Simulation summary

| Crystal | System | Method | Remark | ΔE_seg for the most stable segregation site, bulk Ru substitutional reference (negative = attractive) [eV] |
|---|---|---|---|---|
| hcp Ru (10-13)[1-210] symmetric tilt grain boundary containing Ge | 0.67 nm² per solute atom | DFT (PBEsol) | the same calculation in r2SCAN missed its lab check | -0.79 |